Simulation summary

According to r2SCAN with HSE06 band edges, a Zr-on-Ho substitution in CsK2HoP2O8 (space group P-3m1) (at the chemical potential limit most favorable to the defect) has a formation energy with Fermi level at valence band top (charge +1) of -3.75 eV, a formation energy with Fermi level at valence band top (charge 0) of 1.35 eV, a formation energy with Fermi level at valence band top (charge -1) of 7.63 eV and a formation energy with Fermi level at valence band top (charge -2) of 14.75 eV.

At the r2SCAN with HSE06 band edges level, a Cl-on-O substitution in MgCa3O4 (space group Cmmm) (4h position, fractional coordinates 0.26, 0, 0.5, optimal growth conditions for forming this defect) (remark: further charges may be stable) shows a formation energy with Fermi level at valence band top (charge +1) of -2.40 eV.

According to r2SCAN with HSE06 band edges, a vacant Hg site in SnHgCu2SeS3 (space group Cm) (at the chemical potential limit most favorable to the defect) has a formation energy with Fermi level at valence band top (charge 0) of 1.68 eV, a formation energy with Fermi level at valence band top (charge -1) of 1.87 eV and a formation energy with Fermi level at valence band top (charge -2) of 2.07 eV.

According to r2SCAN+rVV10 with HSE06 band edges, a N-on-O substitution in In2MoO10Te2 (space group P21/c) (Wyckoff 4e, fractional coordinates (0.08, 0.05, 0.33), defect formation energy minimized over allowed chemical potentials) has a formation energy with Fermi level at valence band top (charge +1) of 3.51 eV, a formation energy with Fermi level at valence band top (charge 0) of 3.57 eV and a formation energy with Fermi level at valence band top (charge -1) of 5.07 eV.

At the r2SCAN+rVV10 with HSE06 band edges level, interstitial P in ordered InAs0.875P0.125 (space group F-43m) (at the chemical potential limit most favorable to the defect) shows a formation energy with Fermi level at valence band top (charge +1) of 2.21 eV, a formation energy with Fermi level at valence band top (charge 0) of 2.53 eV and a formation energy with Fermi level at valence band top (charge -1) of 3.44 eV.

According to r2SCAN with HSE06 band edges, an As-on-Se substitution in ScAgSe2 (space group P-3m1) (at the chemical potential limit most favorable to the defect) has a formation energy with Fermi level at valence band top (charge +2) of 2.43 eV, a formation energy with Fermi level at valence band top (charge +1) of 1.90 eV, a formation energy with Fermi level at valence band top (charge 0) of 1.61 eV and a formation energy with Fermi level at valence band top (charge -1) of 1.82 eV.

At the r2SCAN with HSE06 band edges level, interstitial Al in Rh2O3(II)-type Al2O3 (at the chemical potential limit most favorable to the defect) (remark: further charges may be stable) shows a formation energy with Fermi level at valence band top (charge +3) of -6.70 eV, a formation energy with Fermi level at valence band top (charge +2) of -1.94 eV, a formation energy with Fermi level at valence band top (charge +1) of 3.77 eV and a formation energy with Fermi level at valence band top (charge 0) of 11.22 eV.

According to r2SCAN+rVV10 with HSE06 band edges, a vacant S site in AuLaSrSe2S (space group Cmcm) (at the chemical potential limit most favorable to the defect) (remark: further charges may be stable) has a formation energy with Fermi level at valence band top (charge +2) of 1.17 eV, a formation energy with Fermi level at valence band top (charge +1) of 1.87 eV, a formation energy with Fermi level at valence band top (charge 0) of 1.97 eV, a formation energy with Fermi level at valence band top (charge -1) of 3.81 eV and a formation energy with Fermi level at valence band top (charge -2) of 5.58 eV.

At the r2SCAN+rVV10 with HSE06 band edges level, a Sb-on-Sn substitution in ordered Mg0.5Zn0.5SnAs2 (space group I-4) (Wyckoff site 2b, x = 0, y = 0, z = 0.5, growth conditions minimizing the defect formation energy) shows a formation energy with Fermi level at valence band top (charge +1) of 0.11 eV and a formation energy with Fermi level at valence band top (charge 0) of 1.08 eV.

At the r2SCAN with HSE06 band edges level, Cl on O's site in Lu3AlO6 (space group Cmc21) (site 4a at 0 0.46 0.71, in the growth that favours it most) shows a formation energy with Fermi level at valence band top (charge +1) of -1.62 eV, a formation energy with Fermi level at valence band top (charge 0) of 3.44 eV and a formation energy with Fermi level at valence band top (charge -1) of 8.69 eV.

At the r2SCAN with HSE06 band edges level, Al on Zr's site in Ca2HfZrO6 (space group P21/c) (in the growth that favours it most) shows a formation energy with Fermi level at valence band top (charge +2) of 0.22 eV, a formation energy with Fermi level at valence band top (charge 0) of 1.95 eV and a formation energy with Fermi level at valence band top (charge -1) of 3.19 eV.

According to r2SCAN with HSE06 band edges, O on As's site in Be2SnGeAs4 (space group I-4) (in the growth that favours it most) has a formation energy with Fermi level at valence band top (charge +1) of 3.52 eV, a formation energy with Fermi level at valence band top (charge 0) of 3.61 eV, a formation energy with Fermi level at valence band top (charge -1) of 3.94 eV, a formation energy with Fermi level at valence band top (charge -2) of 4.99 eV and a formation energy with Fermi level at valence band top (charge -3) of 6.32 eV.

At the r2SCAN+rVV10 with HSE06 band edges level, a Si-on-Ge substitution in α-GeTe (space group R3m) (at the chemical potential limit most favorable to the defect) shows a formation energy with Fermi level at valence band top (charge 0) of 0.69 eV, a formation energy with Fermi level at valence band top (charge -1) of 1.74 eV and a formation energy with Fermi level at valence band top (charge -2) of 2.64 eV.

According to r2SCAN+rVV10 with HSE06 band edges, a Sn-on-Sb substitution in K2CsSb (space group Fm-3m) (at the chemical potential limit most favorable to the defect) has a formation energy with Fermi level at valence band top (charge +1) of 0.01 eV, a formation energy with Fermi level at valence band top (charge 0) of 0.42 eV and a formation energy with Fermi level at valence band top (charge -1) of 1.56 eV.

According to r2SCAN+rVV10 with HSE06 band edges, interstitial Ba in Ba4SeS3 (space group Cmmm) (in the growth that favours it most) (remark: further charges may be stable) has a formation energy with Fermi level at valence band top (charge +2) of -1.94 eV, a formation energy with Fermi level at valence band top (charge +1) of 0.74 eV and a formation energy with Fermi level at valence band top (charge 0) of 3.64 eV.

According to r2SCAN with HSE06 band edges, a vacant Ru site in RuPS (space group P21/c) (at the chemical potential limit most favorable to the defect) (remark: further charges may be stable) has a formation energy with Fermi level at valence band top (charge -3) of 6.84 eV.